Computed values

Within r2SCAN, self-trapped holes (a peroxide at charge +2) in amorphous In-Zn oxide (In:Zn = 1:3) (charge +2, as a peroxide ion, with O bonded to Zn at 1.98 Å, In at 2.18 Å, and O bonded to Zn at 2.01 Å, In at 2.34 Å, Zn at 2.43 Å) (remark: a learned potential made the glass; the holes would rather be in the valence band) is found to have an oxygen–oxygen bond length of 1.543 Å, a largest harmonic vibrational wavenumber with only the defect atoms free to move of 764 cm⁻¹ and an average Bader charge of those O atoms of -0.72 e.

the reaction Co(tmeda)Cl2(g) + 3 SiH4(g) → CoSi2(s) + tmeda(g) + SiCl2(g) + 6 H2(g) (tmeda: tetramethylethylenediamine) was studied in ωB97M(2) with measured sublimation enthalpies and rev-vdW-DF2's formation energy of the solid (remark: the same calculation in ωB97M-V missed its lab check), where its change in enthalpy on reaction, ΔH, at 298 K equals -0.26 eV.

Within transition-state theory on HSE06-D3(BJ)//r2SCAN+rVV10, the reaction [C4H11N]* + MoCl5 → [C4H11N]·MoCl5 at a full inhibitor layer of butylamine (bound by BuNH2 → C4H11N*; 1.7 per nm²), less one molecule per cell, on a-Si₃N₄ with 4.3 NH₂/nm² and 4.3 NH/nm² (1.16 nm² cell, gas at 10 Pa) (remark: not checked against measurements; its edge-sharing tetrahedra may be unusually reactive; its electronic state is in doubt; one patch of a glass that a learned potential made; the slab has a lower form; with estimated vibrations) is found to have a log10 of the net rate per site in s⁻¹ at 250 °C, for this reaction in the absence of competing ones of -10.7, a log10 of the net rate per site in s⁻¹ at 400 °C, for this reaction in the absence of competing ones of -6.6 and a log10 of the net rate per site in s⁻¹ at 550 °C, for this reaction in the absence of competing ones of -5.7.

The adsorbed product of the step NH3 → NH2* + H* (NH3 dissociates at a bond to H) on pristine Mo(110) (coverage 0.89 per nm²) was studied in r2SCAN on r2SCAN+rVV10 geometries (remark: the product may have lower forms), where its work function of the adsorbate-covered surface equals 4.29 eV.

WF6 adsorbed on a full inhibitor layer of acetic acid (bound by AcOH + OH* → C2H3O2* + H2O; 5.4 per nm²), less one molecule per cell, on amorphous Al2O3 with 7.2 OH per nm² (1.11 nm² cell, gas at 10 Pa) was studied in transition-state theory on r2SCAN+rVV10 (remark: not checked against measurements; one patch of a glass that a learned potential made; the reference layer relaxed to a lower form; the slab has a lower form; with estimated vibrations), where its log10 θ_eq of the intact molecule at 400 °C, neglecting reactions equals -8.4.

Within r2SCAN, an O atom (bonded to 2 In and 2 Ga; 2.59 Å from the defect) at an O vacancy holding two H (charge 0; as two H on metals; the missing O was bonded to 3 In and 1 Zn; nearest metals Zn at 1.9 Å, In at 2.2 Å, In at 2.2 Å, In at 2.3 Å and Zn at 3.0 Å) in amorphous-phase InGaZnO₄ (remark: such values missed their lab check; a learned potential made the glass; the sign means little, as η is near 1) is found to have a ¹⁷O quadrupolar coupling constant C_Q of 2.42 MHz and an asymmetry parameter of the nuclear quadrupole interaction of 0.94.

the gas-phase reaction W(NEtMe)6 → WH(NEtMe)5 + MeN=CHMe was studied in transition-state theory on PBE0-D3(BJ) (remark: not checked against measurements), where its lg(k∞/s⁻¹) at T = 200 °C equals -14.2, its lg(k∞/s⁻¹) at T = 300 °C equals -9.4 and its lg(k∞/s⁻¹) at T = 400 °C equals -6.1.

Within PBE0-D3(BJ)//ωB97X-D3(BJ), gaseous ZrBr3 (name: zirconium tribromide) is found to have a vertical ionization energy of 7.83 eV.

an O vacancy near the interface of amorphous Al2O3 on ZnO(11-20) (1.7 Å into the amorphous Al2O3 from interface 1, total charge +1, reaction: H in the O vacancy → the vacancy + H on a nearby anion) was studied in r2SCAN (remark: one path at one site in one model; not checked against measurements), where its barrier for the forward reaction equals 2.21 eV, its E_a,rev equals 0.20 eV and its reaction energy equals 2.01 eV.

the gas-phase reaction CH3C(O)OH + Si(OH)(OSiH3)3 → H2O + Si(OSiH3)3(OC(O)(CH3)) (second reactant: a molecular model of a lone silanol; surface modeled: silica) was studied in PBE0-D3(BJ)//ωB97X-D3(BJ) (remark: not checked against measurements), where its ΔH_rxn at 298 K equals 0.4 kJ mol⁻¹.

Within HISS, interstitial Ir in monoclinic HfO2 (P21/c) (net spin 1 μB at charge +2 and 0 μB at charge +1) (remark: the host also self-traps holes; such barriers missed their lab check, and real ones can be far lower) is found to have an activation barrier for capture of a hole at charge +1, Marcus model of 1.00 eV.

Within r2SCAN, an O atom (bonded to 1 In, 1 Ga and 1 Zn; 3.87 Å from the defect) at interstitial H (charge -1; as H on metal; nearest metals In at 1.8 Å, Zn at 2.0 Å, In at 2.8 Å, Ga at 2.9 Å and Zn at 3.2 Å) in amorphous In-Ga-Zn-O (In:Ga:Zn = 1:3:2) (remark: such values missed their lab check; a learned potential made the glass; usually not the lowest form at this charge) is found to have a ¹⁷O quadrupolar coupling constant C_Q of 3.65 MHz and an asymmetry parameter of the nuclear quadrupole interaction of 0.48.

Within r2SCAN-D4//ωB97X-D3(BJ), the gas-phase electron-impact dissociative ionization C₂F₅CH₂OH + e⁻ → F⁺ + CF₃CFCH₂OH + 2e⁻ (parent molecule: 2,2,3,3,3-pentafluoro-1-propanol) is found to have a thermodynamic threshold (T = 0 K) of 22.40 eV.

Interstitial Si in wurtzite AlN (P63mc) (in the lowest form on its migration path) was studied in PBEsol (remark: a rival form or path lies close; not checked against measurements), where its P_min (q = 0), lowest principal value of the elastic dipole tensor P_ij (P > 0 for expansion) equals 23.1 eV, its median of the three elastic dipole tensor eigenvalues for the defect with charge 0 (positive when the crystal tends to expand) equals 26.4 eV and its largest principal value of the elastic dipole tensor in charge state 0 (positive for lattice expansion) equals 32.7 eV.

perovskite SrTiO₃ with 1 Ti replaced by Hf in a supercell of 4 formula units (stress-free, space group P1, pseudocubic axes a ≤ b ≤ c, single domain at 0 K and fixed strain) was studied in PBEsol (remark: the same calculation in r2SCAN+rVV10 missed its lab check; functionals disagree over twofold along one direction; the cell is polar, so this may be a frozen ferroelectric's response; omits the quantum motion that keeps real SrTiO3 non-polar), where its smallest eigenvalue of the static dielectric tensor equals 52.5, its intermediate principal value of the static permittivity tensor equals 112 and its largest principal component of the total (electronic + ionic) static dielectric tensor equals 128.

the gas-phase reaction e + GaF(OH)₂ → OH⁺ + GaF(OH) + 2e was studied in B2GP-PLYP-D3(BJ)//ωB97X-D3(BJ) (remark: not checked against measurements), where its thermodynamic threshold (T = 0 K) equals 17.23 eV.

The initial uptake of tetrakis(dimethylamido)hafnium after the inhibitor butanethiol (100 Pa; a full layer wherever it stays) on TiN(111) bearing a full monolayer of O on the next N sites, one third of them capped with H, vs. amorphous HfO₂ at 6.7 OH/nm² (precursor at 10 Pa) was studied in transition-state theory on optB88-vdW//r2SCAN+rVV10 (no better than guessing on published processes) (remark: r2SCAN+rVV10 missed its lab check on sticking probabilities; first steps on ideal surfaces, not a film's selectivity; one patch of a glass that a learned potential made; the limits are for a further step that takes 1 s or no time; this approach missed its lab check on selectivity; uptake on HfO2 may be too low; uptake on oxidised TiN is rough), where its lower limit of log10 of the uptake rate on oxidized TiN over that on HfO₂ at 150 °C equals 0.0, its lower limit of log10 of the uptake rate on oxidized TiN over that on HfO₂ at 250 °C equals 0.0, its lower limit of log10 of the uptake rate on oxidized TiN over that on HfO₂ at 350 °C equals 0.0, its upper limit of log10 of the uptake rate on oxidised TiN over that on HfO₂ at 150 °C equals 3.3, its upper limit of log10 of the uptake rate on oxidised TiN over that on HfO₂ at 250 °C equals 4.9 and its upper limit of log10 of the uptake rate on oxidised TiN over that on HfO₂ at 350 °C equals 5.9.

Within DD-RSH-CAM, lanthanum on the aluminum site in alpha-AlF₃ (R3̄c) is found to have a nearest-neighbour La–F distance, charge state +2 of 2.20 Å, a displacement of La from the lattice site in charge state +2 of 0.47 Å, a nearest-neighbour La–F distance, charge state +1 of 2.18 Å, a displacement of La from the lattice site in charge state +1 of 0.45 Å, a nearest-neighbour La–F distance, charge state 0 of 2.21 Å and a displacement of La from the lattice site in charge state 0 of 0.16 Å.

Within transition-state theory on rev-vdW-DF2//r2SCAN+rVV10, Si(NCO)4 adsorbed on non-crystalline SiO₂ with 4.1 surface OH groups per square nanometer (1.45 nm² cell, gas at 10 Pa) (remark: not checked against measurements; one patch of a glass that a learned potential made; the reference surface relaxed to a lower form; the slab has a lower form) is found to have a log10 θ_eq of the intact molecule at 250 °C, neglecting reactions of -7.5.

the gas-phase dissociative ionization e⁻ + Al(allyl)3 → Al(allyl)2 + allyl⁺ + 2 e⁻ was studied in ωB97M-V//ωB97X-D3(BJ) (remark: not checked against measurements), where its thermodynamic threshold (T = 0 K) equals 10.85 eV.

pseudomorphic Rh on O-terminated TiN(111) (1 ML O at the next N positions) (2 monolayers) was studied in r2SCAN+rVV10 (remark: an idealized termination), where its vacuum level relative to the Fermi level equals 4.63 eV, its minimum first-layer–substrate O distance equals 2.17 Å, its Bader charge per atom in the first layer equals 0.21 e, its magnitude of the Hirshfeld spin moment per top-layer atom equals 1.61 μ_B and its ε_d − E_F (top layer) equals -1.63 eV.

Ta(NtBu)(NEt2)3 adsorbed on bare Cu2O(111) (coverage 0.81 per nm², intact) was studied in r2SCAN+rVV10 (remark: the surface is metastable, as it has a lower form), where its total Bader charge summed over the adsorbate atoms, net of nuclear charge equals 0.16 e and its adsorption-induced change in vacuum level, ΔE_vac equals -1.05 eV.

Within r2SCAN-D4//ωB97X-D3(BJ), the gas-phase reaction e + RuH₂(CO)₂ → CO⁺ + RuH₂(CO) + 2e (remark: not checked against measurements) is found to have a thermodynamic threshold (T = 0 K) of 15.75 eV.

A free-standing 1.16 nm thick (100) film of Ir (Fm-3m) (6 atomic layers, with 6.7 F atoms/nm² adsorbed in an ordered layer on the top face, 300 K, current along [011]) was studied in PBEsol on rescaled r2SCAN geometries (remark: not checked against measurements), where its ballistic conductance per unit width equals 17.6 G₀/nm, its ballistic Landauer conductance per cross-sectional area G/A equals 1.18 ×10¹⁵ S/m², its conductance per unit cross section relative to bulk in the ballistic limit equals 0.579, its fraction of bulk conductivity at the same constant scattering time equals 0.393 and its ballistic conductance normalized to the clean-film value in the same crystallographic direction equals 0.681.

Within r2SCAN+rVV10, anatase TiO2 with 1 Al for Ti and 1 V for Ti in 16 formula units (lowest arrangement found, stress-free, space group P1, the ideal anatase cell's axes a ≤ b) (remark: not checked against measurements; includes local shifts around the defects) is found to have a mean Ti polar displacement ⟨u_a⟩ of 0.007 Å, a mean Ti polar displacement ⟨u_b⟩ of 0.002 Å and an average polar shift of Ti in the c direction of 0.008 Å.

Within PBE0-D3(BJ)//ωB97X-D3(BJ), the gas-phase protolysis RuCp2 + N2H4 → Ru(NH2NH)Cp + CpH (remark: the same calculation in ωB97M-V missed its lab check on activation energies; the saddle lies below the separated products; part of the path wasn't followed, so the barrier may be higher) is found to have an activation enthalpy at 298 K relative to the separated reactants on the singlet surface of 175.2 kJ mol⁻¹.

Within ωB97M-V//ωB97X-D3(BJ), the gas-phase dissociation TeEt2⁻ (in loosely held pieces) → TeEt + C2H5⁻ (remark: not checked against measurements; the ion is at best metastable) is found to have a fragmentation energy at 0 K of 2.07 eV.

Within rev-vdW-DF2, the reaction CC(O)C(O)O* → CCO* + CO2* on Cu(111) is found to have a stretched C–C distance of the dissociating bond in the transition state of 1.80 Å, a TS imaginary mode frequency with a frozen slab (absolute value) of 389 cm⁻¹, a net adsorbate charge at the transition state from Bader analysis of -1.22 e and a zero-point energy correction to the forward activation energy of -0.04 eV.

Within RPBE//rev-vdW-DF2, the reaction SiH3* → SiH2* + H* on Ru/Si-terminated CsCl-type RuSi(110) is found to have a forward activation barrier from the adsorbed reactant of 0.67 eV.

Cl on O's site in amorphous In-Ga-Zn oxide (In:Ga:Zn = 1:3:6) (Fermi level at the conduction band minimum, against ½Cl2 and ½O2) was studied in HISS (remark: a learned potential made the glass; not checked against measurements; some of its traps are shallow in r2SCAN, and may ionise in a larger cell), where its std. dev. of formation energy over sites, q = -1 equals 1.1 eV.

Within r2SCAN + Boltzmann transport with a constant mean free path, α-NbPt₃ (r2SCAN structure, axes a < c < b) (remark: not checked against measurements) is found to have an orbital contribution to the transverse MR ratio (3-axis avg., B·λ = 100 T·nm) of 1.3 %, an orbital contribution to the transverse MR ratio (3-axis avg., B·λ = 1000 T·nm) of 40 %, an ordinary (orbital) longitudinal magnetoresistance averaged over three axes at a field–mean-free-path product of 100 T nm of 0.66 % and an ordinary (orbital) longitudinal magnetoresistance averaged over three axes at a field–mean-free-path product of 1000 T nm of 15 %.

1,3-dimethylimidazol-2-ylidene adsorbed on Si(100)-(2×1), with one OH and one H on each dimer, and every OH on the same side of the row (coverage 0.85 per nm², intact) was studied in HSE06-D3//r2SCAN+rVV10 (remark: not checked against measurements; at best metastable, as a reacted form is lower in r2SCAN+rVV10), where its energy of adsorption, negative when adsorption is favorable equals -1.02 eV.